Simulation summary

gas-phase dissociation SiEtCl → SiEt + Cl / B2GP-PLYP-D3(BJ)//ωB97X-D3(BJ) (remark: not checked against measurements) / 0 K bond dissociation energy: 4.48 eV
the reaction MoCp(NH)* → MoCpN* + H* on Mo/N-terminated β-Mo2N(001) / optB88-vdW//rev-vdW-DF2 (remark: the same calculation in rev-vdW-DF2 missed its lab check) / activation energy (E_a) relative to the adsorbed reactant state: 1.28 eV
solid C3H9Cl3N2Si (SMILES CN(C)N(C)[Si](Cl)(Cl)Cl), molecular solid, space group: P21/c, formula units per primitive cell: 4 / rev-vdW-DF2 (remark: this method missed its lab check on differences between like compounds; this functional's sublimation energies depend on the pseudopotentials) / static sublimation energy without vibrational contributions: 81.8 kJ/mol / ΔH_sub(298 K): 76.8 kJ/mol / intermolecular cohesive energy (molecules fixed in their crystal conformation): 82.9 kJ/mol / monomer relaxation energy E(optimized) − E(crystal geometry): -1.0 kJ/mol
amorphous Al2O3 sandwiched between Mo(110) electrodes with 6.2 additional O atoms/nm², Al atom (bonded to 4 O at 1.77 to 1.82 Å; 2.1 Å from the defect's centre; 2.5 Å into the amorphous Al2O3 from the electrode's outer plane) at an O vacancy (3.9 Å into the amorphous Al2O3 from the electrode's outer plane) in a stack / r2SCAN (remark: one small model of the interface; the stack has a lower, rebuilt form; includes a wider rearrangement of the stack) / ground-state Bader charge of Al: 2.54 e / screening charge (electrons gained) on the core-hole atom in bands within roughly 1 eV of E_F: 0.08
near-interface Si dangling-bond defect backed by one N and two C at nitrided SiO2 on 4H-SiC(11-20), 0.6 Å into the 4H-SiC from interface 2, total charge 0, reaction: Si-H → bare Si + H in a nearby bond / HISS (remark: one path at one site in one model; the bonds that change differ from those named; the same calculation in HSE06 missed its lab check) / forward activation energy: 3.45 eV / energy of the transition state relative to the final state: 0.60 eV / reaction energy ΔE_r (E_FS − E_IS): 2.85 eV
amorphous Al2O3 surface bearing 7.2 OH groups per nm², H2O adsorbed on a full inhibitor layer of (dimethylamino)trimethylsilane (bound by SiMe3(NMe2) + H* → SiC3H9* + C2H7N; 2.7 per nm²), 1.11 nm² of surface per supercell / rev-vdW-DF2//r²SCAN+rVV10 (remark: r2SCAN+rVV10 missed its lab check on layers' densities and losses; one patch of a glass that a learned potential made; the slab has a lower form) / energy of molecular adsorption, with negative values meaning bound: -0.74 eV
α-quartz GeO2, V_{Ge} defect, charge -2, atom: O with 2 Ge at 1.75 to 1.91 Å, part of the defect / r2SCAN / ground-state Bader charge of O: -1.23 e / change in O Bader charge relative to the perfect crystal: 0.03 e
isolated Cu⁰–Ta⁰ atom pair, lowest-energy spin-unrestricted solution found / scalar-relativistic r²SCAN / net unpaired electron count at an internuclear distance of 1.4 Å: 4 / net unpaired electron count at an internuclear distance of 1.5 Å: 4 / net unpaired electron count at an internuclear distance of 1.6 Å: 4 / net unpaired electron count at an internuclear distance of 1.8 Å: 4 / net unpaired electron count at an internuclear distance of 2 Å: 4 / net unpaired electron count at an internuclear distance of 2.2 Å: 4
atomic F adsorbed on Si-terminated tetragonal MoSi2(112) / detailed balance with unit sticking on rev-vdW-DF2 (remark: this method missed its lab check on binding energies) / log₁₀ of the desorption rate coefficient in s⁻¹ at 200 °C: -44.7 / log₁₀ of the desorption rate coefficient in s⁻¹ at 300 °C: -34.3 / log₁₀ of the desorption rate coefficient in s⁻¹ at 400 °C: -27.1
AlCo [Pm-3m], random vacancies on the Co sublattice, 2.8 defects per 100 lattice sites, i.e. 6% of the Co sublattice / PBEsol / g(E_F), electronic density of states per atom at the Fermi level: 0.34 states/(eV atom)
isolated AlN(110) slab of 9 cation planes built from the B1 (Fm-3m) phase, bare surfaces / one-shot HSE06 on r²SCAN+rVV10 orbitals and geometries (remark: not checked against measurements) / surface energy per unit area (mean of both faces): 3.53 J/m2 / formation energy E_f with respect to bulk wurtzite (P63mc): 877.0 meV per cation / energy of the crystal that it was cut from relative to the bulk wurtzite (P63mc) phase: 314.4 meV per cation
dried amorphous SiO2, with strained, exposed Si and 1.4 free OH per nm², reaction MoCl5 → MoCl4* + Cl* (opening one of the surface's Si-O bonds), 1.45 nm² cell / HSE06-D3(BJ)//r²SCAN+rVV10 with a ωB97M-V cluster correction (remark: not checked against measurements; one patch of a glass that a learned potential made; the slab has a lower form) / energy of the adsorbed products relative to the separated reactants: -3.40 eV
Rh [Fm-3m], unsupported Ø 0.96 nm nanowire with [110] axial orientation, made, 14-atom repeat unit / PBEsol on rescaled r²SCAN geometries (remark: not checked against measurements) / energy per atom relative to the bulk crystal at 0 K: 1.002 eV atom⁻¹ / energy relative to bulk, normalised to the nominal surface area (T = 0 K): 2.82 J/m2
ZrCl4 on the clean wurtzite ZnO(10-10) surface, adsorbed as the whole molecule, 0.75 per square nanometre / rev-vdW-DF2//r²SCAN+rVV10 (remark: not checked against measurements) / energy of adsorption, negative when adsorption is favorable: -3.54 eV
4H-CSi [P6_3mc], Zn_{Si} defect, 4H polytype, charge 0, spin 1, on the hexagonal site of Si, about Cs symmetry, nucleus: C with 3 Si at 1.84 to 1.87 Å and 1 Zn at 2.08 Å, 3.36 Å from the atom with the most spin, mean of 2 alike / r²SCAN on HSE06 geometries (remark: in a test radical the isotropic part was over 25% off the all-electron value) / isotropic HFCC for ¹³C: 27.6 MHz / b(¹³C) (where A∥ = a + 2b): 16.0 MHz
GaN, (Sn_{Ga} + V_{N}) complex, charge 0, atom: N with 3 Ga at 1.96 to 1.98 Å and 1 Sn at 2.17 Å, 2.2 Å from the defect / PBEsol ΔSCF on r²SCAN geometries (remark: such values missed their lab check) / N 1s binding energy shift with respect to the pristine bulk: 0.10 eV